{"formula": "GaN (gallium nitride)", "case": "point defect As_Ga, charge +1, spin 1/2, about C3v symmetry, nucleus: Ga with 4 N at 1.93 to 1.99 Å, 5.17 Å from the atom with the most spin, mean of 3 alike", "xc": "r²SCAN on HSE06 geometries", "remark": "this charge is never the stable one", "quadrupole coupling eQVzz/h of ⁶⁹Ga [MHz]": 18.9, "net spin on the atom (in its Voronoi cell) [electrons]": 0.009}